Calculated properties

DFT (PBEsol) gives Ge1 Mg2 O6 Ti1 in R3, #146 a static k value of 15.2.

DFT (r2SCAN) predicts that silica in C2, #5 has a static k value of 3.8. When SiO2 (amorphous, fused quartz) is measured, the static permittivity is 3.78 (at 1 kHz).

r²SCAN+D3(BJ)-ATM predicts that Br6 In1 Na1 Sr2 in R3, #146 has a static k value of 8.3.

DFT (PBEsol) predicts that calcium metaantimonate in C2/m, #12 has a static k value of 10.8.

DFT (PBEsol) predicts that orthorhombic barium disilicide (biaxial ε_∥ = -1.6%, (010) plane) (remark: doubtful) has a static k value of 20.9.

DFT (PBEsol) gives strontium stannate in Pm-3m, #221 (pressurized to 10 GPa) a static k value of 39.6. In experiments on SrSnO3 (Pnma) at ambient pressure, the static permittivity is 12 (ceramic).

DFT (LDA) predicts that K1 Lu1 O2 in P63/mmc, #194 has a static k value of 13.6.

DFT (PBEsol) gives KBe2BO3F2 in R32 (-2.25% biaxial strain in the (10-10) plane, other dimensions held) a static k value of 5.4.

DFT (PBEsol) gives Rb2Mg2PSb in P4mm (remark: doubtful) a static k value of 12.3.

r²SCAN+D4 predicts that Ag1 B1 S1 Se1 in I212121, #24 has a static k value of 10.0.

DFT (r2SCAN) predicts that Al1 Cd1 Cu1 Te3 in Cm, #8 (remark: doubtful) has a static k value of 10.8.

DFT (r2SCAN) gives rhombohedral Ba2BiTaO6 (biaxial ε_∥ = -2%, (10-10) plane) a static k value of 80.2.